PBE+D3(BJ) predicts that defect chalcopyrite CdIn2Se4 (I-4) has a computed Eg^dir of 0.984 eV. When CdIn2Se4 (I-4) is measured, the smallest direct gap is 1.49 eV (β, absorption edge).

r2SCAN meta-GGA predicts that BaCdAsF (P4/nmm) (+2% uniaxial strain along [001]) has a computed Eg^dir of 1.407 eV.